First-principles data

Crystal  Symmetry  Case  Theory  Result
MgSiO3  C2/m  +4.5% biaxial strain in the (001) plane  PET-MAD-S 1.6 (machine-learned potential)  energy relative to the unstrained cell 34.16 meV/atom; mean in-plane stress, positive in tension 10.94 GPa
Ge2Y2Te5  #164  -  rVV10  mean electron mass 0.18 electron masses
Zn2GaAl3O8  Cm  +1.6% biaxial strain in the (100) plane  DFT (LDA)  calculated smallest direct gap 2.425 eV
MnCoNi intermetallic  #156  (0001)-plane biaxial strain: +3%  DFT-r2SCAN  net moment 1.89 μB per atom
hafnium tungsten nitride (HfWN2)  #174  (0001)-plane biaxial strain: +2.4%  DFT-r2SCAN  density of states within about 0.4 eV of the Fermi level 0.162 states/eV per atom
HfSnO4  Cmmm  -  DFT-PBE  energy relative to the R-3m structure -136.3 meV/atom
titanium niobium germanide (Ti2NbGe6)  #21  -  DFT-PBE  volume 16.2 Å³ per atom
InScN2  P3m1  -  DFT-PBEsol  mean electron mass 0.20 electron masses